First-principles data

| Formula | Case | Functional | Remark | Thermochemical threshold energy at 0 K [eV] |
|---|---|---|---|---|
| gas-phase dissociative ionization e⁻ + Rh(C5Me5)(cod) → Rh(C5Me5)⁺ + cod + 2 e⁻ | cod: 1,5-cyclooctadiene | r2SCAN-D4//ωB97X-D3(BJ) | not checked against measurements | 9.49 |
| gas-phase dissociative attachment (e + Mo(PF3)2 → PF3⁻ + Mo(PF3)) | - | B2GP-PLYP-D3(BJ)//ωB97X-D3(BJ) | not checked against measurements; a ground state's spin is unsure | 2.17 |
| gas-phase dissociative ionization e⁻ + SnCl3(OiPr) → SnCl3⁺ + OiPr + 2 e⁻ | - | B2GP-PLYP-D3(BJ)//ωB97X-D3(BJ) | not checked against measurements | 11.90 |
| dipolar dissociation (DD) channel e⁻ + TaOI → I⁻ + [TaO]⁺ + e⁻ (gas phase) | - | PBE0-D3(BJ)//ωB97X-D3(BJ) | not checked against measurements; a ground state's spin is unsure | 7.98 |